DFT results

Crystal & System & Method & Remark & Shortest distance from the molecule's Cl to the surface's W [Å] & Shortest distance from the molecule's W to the surface's W [Å] & Height of the precursor's W above the undisturbed layer's top heavy atom [Å] & Net Bader charge of the adsorbed molecule [e] \\
\hline
clean W(110) & WCl5 adsorbed on a full inhibitor layer of (dimethylamino)trimethylsilane (bound by SiMe3(NMe2) → SiC5H14N* + ½ H2; 2.0 per nm²), 1.48 nm² cell & r2SCAN+rVV10 & the inhibitors move aside, over an unknown barrier & 2.47 & 2.63 & -2.6 & -1.93 \\